TaNb4VC3 [P1], neutral Va_V, 36-site supercell by r2SCAN meta-GGA → mean outward displacement of first-shell atoms from the defect site 0.087 Å, maximum host-atom displacement 0.105 Å
YRh2PdGa4 [R-3m], neutral v_Pd, 32-site supercell by r2SCAN meta-GGA → mean outward displacement of first-shell atoms from the defect site -0.153 Å, maximum host-atom displacement 0.190 Å
HgZn5Te6 [R3], neutral Zn_Te (site 2 of 4), 24-site supercell by r2SCAN meta-GGA → mean outward displacement of first-shell atoms from the defect site -0.073 Å, maximum host-atom displacement 0.094 Å
ordered Ga0.4Al0.6As0.8Sb0.2 [Imm2], neutral v_Al (site 1 of 3), 30-site supercell by r2SCAN meta-GGA → mean outward displacement of first-shell atoms from the defect site -0.073 Å, maximum host-atom displacement 0.127 Å
SrCu2Se2 [P-3m1], neutral v_Cu, 45-site supercell by r2SCAN meta-GGA → mean outward displacement of first-shell atoms from the defect site 0.031 Å, maximum host-atom displacement 0.065 Å
Y5Zn2Bi [I4/mcm], neutral Zn vacancy, 32-atom cell by r2SCAN meta-GGA → mean outward displacement of first-shell atoms from the defect site -0.018 Å, maximum host-atom displacement 0.208 Å
RuCo2Ni [P4/mmm], neutral v_Co, 32-site supercell by r2SCAN meta-GGA → mean outward displacement of first-shell atoms from the defect site -0.018 Å, maximum host-atom displacement 0.079 Å
TaPt2S2Se4 [P3m1], neutral v_Se (site 1 of 4), 36-site supercell by r2SCAN+D3(BJ) → mean outward displacement of first-shell atoms from the defect site 0.019 Å, maximum host-atom displacement 0.073 Å